DFT results

diamond-cubic Ge (Fd-3m), N on Ge's site next to interstitial O, at the measured lattice, charge +1, Cs symmetry | HSE06 hybrid DFT | O–Ge separation averaged over 2 neighbours of the defect's oxygen atom (64-site supercell, single-k-point sampling) 1.761 Å | N–Ge separation averaged over 2 neighbours of the defect's nitrogen atom (64-site supercell, single-k-point sampling) 2.042 Å